First-principles data

ωB97X-D3(BJ) predicts that the homogeneous gas reaction in which TiH3Cl and AlH3 swap ligands to yield TiH4 and AlH2Cl has a d(Ti-Cl) for the reacting bond of reactant 1 of 2.17 Å, a Mayer bond order (MBO) of the reactive Ti–Cl bond in the first reactant of 1.12, a q_Hirshfeld(Ti) in the first reactant of 0.52 e, an Al–H bond length (reacting bond, second reactant) of 1.59 Å, a BO_Mayer(Al–H) of the reacting bond in reactant 2 of 0.95 and a q_Hirshfeld(Al) in reactant 2 of 0.49 e.
ωB97X-D3(BJ) predicts that the homogeneous gas reaction in which TiH2Cl2 and SiH4 swap ligands to yield TiH3Cl and SiH3Cl has a d(Ti-Cl) for the reacting bond of reactant 1 of 2.16 Å, a Mayer bond order (MBO) of the reactive Ti–Cl bond in the first reactant of 1.14, a q_Hirshfeld(Ti) in the first reactant of 0.48 e, a Si–H bond length (reacting bond, second reactant) of 1.48 Å, a BO_Mayer(Si–H) of the reacting bond in reactant 2 of 0.96 and a q_Hirshfeld(Si) in reactant 2 of 0.29 e.